First-principles data

The reaction PH3(g) → PH2* + H* (dissociative adsorption; PH2 goes to the Al atom and H to the N atom) at two top atoms that face each other across a trough (bare Al and bare N) on clean AlN(10-10) (1.23 nm² cell) was studied in HSE06-D3(BJ)//r2SCAN+rVV10 (remark: its k-points omit Γ, so the gap may be too wide), where its calculated energy gap of the unreacted thin slab including surface states equals 4.16 eV, its highest occupied level of the slab relative to the vacuum level before the reaction equals -6.33 eV, its pre-reaction slab LUMO (vs. vacuum) equals -2.16 eV, its calculated E_LUMO − E_HOMO of the thin slab in the TS configuration (surface states counted) equals 3.84 eV and its calculated band gap of the thin slab with adsorbed products (surface states included) equals 3.28 eV.
Within r2SCAN+rVV10, the etch step (*Si)SiH3 → *SiH + SiH2(g) (SiH2 leaving; once the site has reacted with 2 H2) on (100)-oriented Si₀.₅Ge₀.₅ with a 2×1 surface whose dimer atoms each carry one H (at the Si (initially H 1.48/1.48/1.49 Å, Si 2.35 Å) where the 1.48 Å and 2.35 Å bonds break, 1.22 nm² cell area) (remark: its k-points omit Γ, so the gap may be too wide; may include the relief of strain in an etched pit; one random arrangement of the alloy) is found to have a calculated electronic gap of the thin product slab (surface states included, no gas-phase products present) of 1.83 eV.
The etch step (*O)2SiF2 + CF3(g) → (*O)SiF2(CF3) + *O• (CF3• breaking the Si-O back bond, from the Si side; once the site has reacted with 1 HF) on α-cristobalite SiO₂(101) slab terminated with F at an areal density of 4.9 nm⁻² (computational cell spanning 1.63 nm² in the surface plane) was studied in HSE06-D3(BJ)//r2SCAN+rVV10, where its calculated E_gap (thin slab, incl. surface states, before reaction) equals 8.18 eV, its highest occupied level of the slab relative to the vacuum level before reaction equals -10.20 eV, its E_LUMO (slab, before reaction, vs. vacuum) equals -2.02 eV and its calculated thin-slab band gap including surface states with the products adsorbed equals 3.53 eV.
The reaction O-InMe2* + N2O → O-InMe(OMe)* + N2 (oxidant's insertion; following O-H* + InMe3 → O-InMe2* + CH4; the grafted In is bonded to one O and one OH of the surface) on hydroxylated bixbyite In2O3(111), with 3.4 bridging OH per nm² (1.78 nm² cell) was studied in HSE06-D3(BJ)//r2SCAN+rVV10, where its calculated energy gap of the unreacted thin slab including surface states equals 2.62 eV, its highest occupied level of the slab relative to the vacuum level before the reaction equals -6.62 eV, its pre-reaction slab LUMO (vs. vacuum) equals -3.99 eV, its calculated E_LUMO − E_HOMO of the thin slab in the TS configuration (surface states counted) equals 2.48 eV, its calculated final-state band gap E_g of the thin slab (with surface states, without any gas-phase product) equals 2.67 eV and its E_HOMO − E_vac of the slab after the reaction step with any gaseous product removed equals -6.64 eV.
Within HSE06-D3(BJ)//r2SCAN+rVV10, the etch step (*N)2SiF2 + H2O(g) → (*N)SiF2(OH) + *NH (H2O breaking the Si-N back bond; once the site has reacted with 1 HF) on (10-10)-oriented β-Si₃N₄ covered by NH₂ and NH species at respective areal densities of 4.5 and 4.5 per nm² (computational cell spanning 1.32 nm² in the surface plane) is found to have a calculated E_gap (thin slab, incl. surface states, before reaction) of 4.73 eV, a highest occupied level of the slab relative to the vacuum level before reaction of -5.60 eV, an E_LUMO (slab, before reaction, vs. vacuum) of -0.87 eV, a calculated thin-slab energy gap at the reaction saddle point, taking surface states into account of 4.72 eV and a calculated thin-slab band gap including surface states with the products adsorbed of 4.84 eV.
Within r2SCAN+rVV10, the etch step (*Ge)GeH3 → *GeH + GeH2(g) (GeH2 leaving; once the site has reacted with 2 H2) on Ge(111), with one H on each top Ge atom (1.25 nm² cell) (remark: its k-points omit Γ, so the gap may be too wide; may include the relief of strain in an etched pit) is found to have a calculated electronic gap of the thin product slab (surface states included, no gas-phase products present) of 1.56 eV.
Within r2SCAN+rVV10, the etch step ClF3(g) → ClF (near the surface, with no covalent bond to it) + F (held as an anion, near the surface but with no covalent bond to it) + F (on the site's own Si), with the surface's Si-Si parted (the first reaction of ClF3 near the Si-Si dimer bond of (*Si)2(*SiCl)SiCl) on (2×1) Si(100) with one chlorine atom chemisorbed on each atom of the surface dimers (computational cell spanning 1.18 nm² in the surface plane) (remark: its k-points omit Γ, so the gap may be too wide) is found to have a calculated E_gap (thin slab, incl. surface states, before reaction) of 1.51 eV and a calculated thin-slab energy gap at the reaction saddle point, taking surface states into account of 0.49 eV.
Within HSE06-D3(BJ)//r2SCAN+rVV10, the etch step *GeF3 + HF(g) → *GeF3-F + H (on 1 O) (HF splitting its H-F bond; once the site has reacted with 3 HF) on bare rutile GeO2(110) (1.07 nm² cell) (remark: sensitive to the slab's thickness) is found to have a calculated E_gap (thin slab, incl. surface states, before reaction) of 3.49 eV, a highest occupied level of the slab relative to the vacuum level before reaction of -8.76 eV, an E_LUMO (slab, before reaction, vs. vacuum) of -5.27 eV and a calculated thin-slab band gap including surface states with the products adsorbed of 3.51 eV.
The reaction O-H* + SnMe(NMe2)3 → O-SnMe(NMe2)2* + HNMe2 (first ligand exchange) on hydroxylated α-Al₂O₃(0001) surface with 15.3 nm⁻² of bridging OH (calculated in a cell of 1.37 square nanometers) was studied in HSE06-D3(BJ)//r2SCAN+rVV10, where its calculated energy gap of the unreacted thin slab including surface states equals 5.60 eV, its highest occupied level of the slab relative to the vacuum level before the reaction equals -6.36 eV, its pre-reaction slab LUMO (vs. vacuum) equals -0.76 eV and its calculated E_LUMO − E_HOMO of the thin slab in the TS configuration (surface states counted) equals 4.00 eV.
Within HSE06-D3(BJ)//r2SCAN+rVV10, the reaction N-H* + SiH3(NiPr2) → N-SiH3* + HNiPr2 (first ligand exchange) on GaN(10-10), with one NH2 on each top Ga and one H on each top N (0.99 nm² cell) is found to have a calculated energy gap of the unreacted thin slab including surface states of 3.57 eV, a highest occupied level of the slab relative to the vacuum level before the reaction of -5.75 eV, a pre-reaction slab LUMO (vs. vacuum) of -2.18 eV, a calculated final-state band gap E_g of the thin slab (with surface states, without any gas-phase product) of 3.58 eV, an E_HOMO − E_vac of the slab after the reaction step with any gaseous product removed of -5.98 eV and an E_LUMO of the reacted slab vs. vacuum (any gas-phase product removed) of -2.40 eV.
The reaction Si2Cl6 → SiCl3* + SiCl3* (dissociative adsorption; SiCl3 = trichlorosilyl) on bare Cu2O(111) (calculated in a cell of 1.24 square nanometers) was studied in HSE06-D3(BJ)//r2SCAN+rVV10 (remark: other bonds change too), where its calculated final-state band gap E_g of the thin slab (with surface states, without any gas-phase product) equals 1.14 eV, its E_HOMO − E_vac of the slab after the reaction step with any gaseous product removed equals -5.99 eV and its E_LUMO of the reacted slab vs. vacuum (any gas-phase product removed) equals -4.85 eV.
Within r2SCAN+rVV10, the etch step *InCl + HCl(g) → *InCl-Cl + H (on 1 As) (HCl splitting its H-Cl bond; once the site has reacted with 1 HCl) on clean (110) facet of In₀.₅Ga₀.₅As (computational cell spanning 1.46 nm² in the surface plane) (remark: its k-points omit Γ, so the gap may be too wide; the alloy is an ordered stand-in; the saddle covers only a later part of the step) is found to have a calculated thin-slab energy gap at the reaction saddle point, taking surface states into account of 1.64 eV.
The reaction O-H* + SiH3(NiPr2) → O-SiH3* + HNiPr2 (first ligand exchange) on monoclinic ZrO₂(001) bearing 7.5 bridging OH per nm² (hydroxylated) (calculated in a cell of 1.07 square nanometers) was studied in r2SCAN+rVV10, where its calculated energy gap of the unreacted thin slab including surface states equals 4.40 eV.
A neutral In atom on Si's site in clean Si(001)-2×1 whose outermost layer is P (calculated in a cell of 2.36 square nanometers) was studied in HSE06-D3(BJ)//r2SCAN+rVV10 (remark: its electronic state is in doubt; its k-points omit Γ, so the gap may be too wide), where its calculated gap of the thin slab with its surface states (with In in the fourth atomic layer (under a dimer row)) equals 0.32 eV, its highest occupied level of the slab (with In in the fourth atomic layer (under a dimer row), relative to vacuum) equals -6.00 eV, its lowest unoccupied level of the slab (with In in the fourth atomic layer (under a dimer row), relative to vacuum) equals -5.67 eV, its calculated gap of the thin slab with its surface states (with In in the ninth atomic layer) equals 0.27 eV, its highest occupied level of the slab (with In in the ninth atomic layer, relative to vacuum) equals -6.04 eV and its lowest unoccupied level of the slab (with In in the ninth atomic layer, relative to vacuum) equals -5.76 eV.
The etch step *Sn + *OH + HCl(g) + H2O(g) → *Sn-Cl + H2O(g) + H2O(g) (HCl turning OH into H2O, with H2O as the proton's relay) on hydroxylated rutile SnO2(110), with 4.7 terminal OH and 4.7 bridging OH per nm² (1.29 nm² cell) was studied in HSE06-D3(BJ)//r2SCAN+rVV10 (remark: sensitive to the slab's thickness), where its calculated E_gap (thin slab, incl. surface states, before reaction) equals 3.36 eV, its highest occupied level of the slab relative to the vacuum level before reaction equals -8.41 eV, its E_LUMO (slab, before reaction, vs. vacuum) equals -5.05 eV, its calculated electronic gap of the thin product slab (surface states included, no gas-phase products present) equals 3.21 eV, its vacuum-referenced energy of the slab's highest occupied state after reaction and desorption of any volatile product equals -8.47 eV and its slab LUMO energy vs. vacuum after reaction, with any gas-phase product removed equals -5.26 eV.